Calculated properties

| formula | space group | system | method | result |
|---|---|---|---|---|
| trigonal SnSi₅C₄Ge₂ | P3m1, no. 156 | - | PBEsol | second-order elastic constant C33 289.4 GPa; second-order elastic constant C44 12.77 GPa; Poisson's ratio (Hill) 0.374; H_V (empirical estimate) 5.368 GPa |
| monoclinic PtSn₂S₄Se₂ | C2/m, no. 12 | +1% biaxial strain in (100), no Poisson relaxation | rVV10 | lowest zone-center optical phonon frequency (negative if imaginary) 51.90 cm⁻¹ |
| triclinic PbSnGe₂Si₈ | P1, no. 1 | - | HSE06 | calculated energy band gap 0.71 eV |
| rhombohedral Hf₃Te₂Se | R32, no. 155 | - | HSE06 | calculated energy band gap 0.00 eV |